First-principles data

MgHg4STe4 (I-4m2) was studied in HSE06, where its computed min. direct gap equals 0.500 eV.

ordered Fe3Si0.75Ge0.25 (Pm-3m) was studied in PBEsol+DMFT, where its computed energy gap equals 0.00 eV.

The (001) surface plane of KHg2AlS4 (I222) (film thickness 12.7 Å) was studied in HSEsol+SOC, where its conduction band minimum below the vacuum level equals 3.82 eV.

Within PET-OMAD-S+D3(BJ) (machine-learned potential), LiLuSTe (P3m1) (remark: without LO-TO splitting) is found to have a maximum zone-center phonon frequency (no LO-TO splitting) of 407 1/cm.

Within r2SCAN, a Hg substitutional on Ag (Hg_Ag) in AgAlTe2 (I-42d) (sublattice concentration 1/8) is found to have a cell parameter a of 6.466 Å, a lattice parameter c of 11.96 Å, a mean dopant-site bond length (CN = 4) of 2.958 Å and a change in average atomic volume of 1.593 %.

Within r2SCAN, Cd2SSe (Pm) is found to have a cell parameter a of 7.352 Å, a unit-cell edge length b of 4.245 Å and a lattice parameter c of 10.41 Å.

A Si substitutional on Te (Si_Te) in tetradymite-type Bi2Se2Te (sublattice concentration 1/7) was studied in PET-OMAD-S (machine-learned potential) (remark: doubtful: it includes the strain energy of another functional's geometry), where its energy of substitution equals 2.42 eV.

A Ga substitutional on Ge (Ga_Ge) (next to 6 Co and 3 Ti) in TiCoGe (P31m) (sublattice concentration 1/9) was studied in PBEsol, where its cell parameter a equals 6.072 Å, its lattice parameter c equals 3.742 Å, its mean dopant-site bond length (CN = 9) equals 2.474 Å and its change in average atomic volume equals 0.180 %.

A (100) film of ZrAu2 (~7 Å thick) was studied in PBEsol, where its computed energy gap equals 0.00 eV.

Within PET-OMAD-S (machine-learned potential), a Ga substitutional on Si (Ga_Si) in NbNiSi (P4/nmm) (sublattice concentration 1/8) is found to have an energy of substitution of 1.22 eV.

Within r2SCAN, Hf substituting for Nb (site 1 of 4) in Ta2Nb7 (C2/m) (1 in 28) is found to have an electronic density of states near the Fermi level (within about 0.4 eV) of 1.320 states/eV per atom.

Within HSE06, a neutral Zr-on-Pd antisite in ZrTi2PdO (I4/mcm) (30-atom cell) is found to have an electronic density of states near the Fermi level (within about 0.4 eV) of 0.640 states/eV per atom.

A neutral native Zn interstitial (Zn_i) in Y3Zn (P4/mmm) (32-atom simulation cell) was studied in r2SCAN, where its largest displacement magnitude among host-lattice atoms equals 0.265 Å.

The (110) surface plane of Heusler FeCo2Ga (film thickness 4.0 Å) was studied in PBEsol+DMFT, where its maximum PM-phase persistent d-shell moment equals 2.511 μ_B and its largest unscreened (instantaneous) d-shell local moment equals 2.736 μ_B.

SrH4N2 (I41/amd) was studied in WC (remark: doubtful: it includes the strain energy of another functional's geometry), where its formation energy equals -0.63 eV per atom. In the lab, it shows a formation enthalpy of -83.2 kcal/mol, or -0.515 eV/atom (298 K).

Within r2SCAN, the (100) surface plane of VCo5 (Cmmm) (film thickness 8.7 Å) (remark: doubtful) is found to have an electronic density of states near the Fermi level (within about 0.2 eV) of 0.793 states/eV per atom, a spin polarisation in the vicinity of the Fermi level of -45.75 % and a maximum local spin moment of 1.951 μ_B.